Computed values

With LDA on r2SCAN+rVV10 geometries, we obtain for a zero-bias junction of w-AlN(0001) with Ta-terminated TaC(111) on both sides (8 cation planes thick, rock-salt TaC strained to fit the film, abrupt single-domain model) (remark: the same calculation in r2SCAN+rVV10 missed its lab check; includes any change in the interface's bonding) a Φ<sub>n</sub>(P away from electrode) − Φ<sub>n</sub>(P toward electrode) of 0.78 eV.
Calculations on the etch step (*Si)Ge(OH)3 + H2O(g) → *SiH + Ge(OH)4(g) (H2O breaking the last Ge-Si back bond) on Si(111), with one H on each top Si atom (1.15 nm² cell) with r2SCAN+rVV10 yield a r(Ge-O) at the TS, bond formed of 1.93 Å, a r(Si-H) at the TS, bond formed of 2.15 Å, an oxygen-hydrogen distance in the transition-state geometry, for the bond that breaks of 1.04 Å, a germanium-silicon distance in the transition-state geometry, for the bond that breaks of 3.35 Å and a lower-bound estimate of the imaginary harmonic frequency at the transition state of 143 cm⁻¹.
Calculations on dissociative electron ionisation of an isolated GeH<sub>2</sub>(GeH<sub>3</sub>) molecule into GeH(GeH<sub>3</sub>)⁺, atomic hydrogen and 2 outgoing electrons with B2GP-PLYP-D3(BJ)//ωB97X-D3(BJ) (remark: not checked against measurements) yield a thermodynamic energy threshold E<sub>thr</sub> at 0 K of 10.58 eV.
With HSE06-D3(BJ)//r2SCAN+rVV10, we obtain for the reaction O-H* + WF6 → O-WF5* + HF (first ligand exchange) on hydroxylated monoclinic HfO2(001), with 7.6 bridging OH per nm² (1.06 nm² cell) a calculated thin-slab band gap including surface states before the reaction of 5.93 eV, an energy of the slab's highest occupied state with respect to vacuum prior to reaction of -7.85 eV and an E<sub>LUMO</sub> − E<sub>vac</sub> of the slab before reaction of -1.92 eV.
Calculations on B on Si's site next to C on Si's site in α-quartz SiO2 (P3221) (in its lowest form at each charge) with DD-r2SCAN (remark: the supercell may bias an open shell's anisotropy; not checked against measurements) yield a slope of the defect formation energy versus biaxial strain in the (001) plane (tensile positive) for charge state 0 of 72 meV/%, a rate of change of the formation energy with uniaxial-stress tensile strain along [100], q = 0, lowest value over orientations of -1 meV/% and a rate of change of the formation energy with uniaxial-stress tensile strain along [100], q = 0, highest value over orientations of 76 meV/%.
With r2SCAN+rVV10, we obtain for the reaction Hf(NMe2)4 → Hf(NMe2)3* + NMe2* (Hf(NMe2)4 = tetrakis(dimethylamido)hafnium) at a full inhibitor layer of trimethoxy(propyl)silane (bound by Si(nPr)(OMe)3 → SiC6H15O3* + ½ H2; 1.8 per nm²) on Pt (111), bare (1.67 nm² cell) (remark: an unconfirmed saddle) a d<sub>TS</sub>(Hf–N), reacting atoms of 2.57 Å and a d<sub>TS</sub>(N–Pt), reacting atoms of 2.63 Å.
With harmonic transition-state theory on optB88-vdW//rev-vdW-DF2, we obtain for cleavage of hydrogen from surface-bound AlHBr<sub>2</sub>, with AlBr<sub>2</sub> and H both staying adsorbed, on Al<sub>3</sub>Ti(110) terminated by aluminum (remark: the same calculation in rev-vdW-DF2 missed its lab check on barriers) a log₁₀ of the forward rate constant k<sub>f</sub> (s⁻¹) at 200 °C of 9.5, a log₁₀ of the forward rate constant k<sub>f</sub> (s⁻¹) at 300 °C of 10.2, a log₁₀ of the forward rate constant k<sub>f</sub> (s⁻¹) at 400 °C of 10.7, a log10 of the reverse rate constant in s⁻¹ at 300 °C, per site at unit coverages of 10.4 and a log10 of the reactive sticking probability at 300 °C of 0.0.
Calculations on gaseous Si(GeH3)Cl3⁻ (doublet, anion of: trichloro(germyl)silane) with ωB97X-D3(BJ) yield a zero-point energy of 0.753 eV, a lowest harmonic vibrational wavenumber of 67 cm⁻¹ and a highest ν<sub>harm</sub> of 2123 cm⁻¹.
Calculations on adsorbed CH2CNC on Ru(10-15) with rev-vdW-DF2 yield a q<sub>Bader</sub>(ads) of -0.91 e, an adsorption-induced work function change at a coverage of one adsorbate per 1.35 nm² of 0.03 eV and a highest harmonic vibrational frequency of the adsorbate of 3120 cm⁻¹.
Calculations on the exchange of a host Y atom with a neighboring Y vacancy in Si1 Y1 (Cmcm) (3.84 Å jump with fractional vector 0, 0, -1) with r²SCAN (remark: not checked against measurements) yield a migration energy E<sub>m</sub> of 3.15 eV.
Calculations on the reaction Ir(hfac)(CO)2* + O* → Ir(hfac)(CO)* + CO2* on Ir(111) (hfac: hexafluoroacetylacetonate) with harmonic transition-state theory on rev-vdW-DF2 (remark: this method missed its lab check on barriers) yield a 200 °C forward rate constant per site at unit coverages, log10(k/s⁻¹) of -3.4, a 300 °C forward rate constant per site at unit coverages, log10(k/s⁻¹) of -0.6, a 400 °C forward rate constant per site at unit coverages, log10(k/s⁻¹) of 1.5 and a log10 of the reverse rate constant in s⁻¹ at 300 °C, per site at unit coverages of 2.6.
Calculations on an O vacancy occupied by two H in amorphous Ga<sub>2</sub>O<sub>3</sub> (mean over sites, Fermi level at the conduction band minimum, against ½O2 and ½H2) with HSE06 (relaxed in HSE06) (remark: a learned potential made the glass; not checked against measurements) yield a charged-state formation energy (q = +2) of 4.93 eV and a charged-state formation energy (q = 0) of 4.46 eV.